Calculated properties

compound & system & functional & remark & lower bound on log10 of the uptake rate on chlorine-terminated silicon relative to HfO₂ at 250 °C & upper limit at 250 °C of log10(uptake rate on Cl-terminated Si / uptake rate on HfO₂) \\
\hline
Cl/Si(100)-(2×1) (1 Cl per dimer atom) vs a-HfO₂ (OH density 6.7 nm⁻²) & initial uptake of MoO2Cl2 after the inhibitor (dimethylamino)trimethylsilane (100 Pa; a full layer wherever it stays), P_prec = 10 Pa & transition-state theory on r²SCAN+rVV10 (no better than guessing on published processes) & this method missed its lab check on sticking probabilities; first steps on ideal surfaces, not a film's selectivity; one patch of a glass that a learned potential made; the limits are for a further step that takes 1 s or no time; this approach missed its lab check on selectivity & -12.1 & -5.6 \\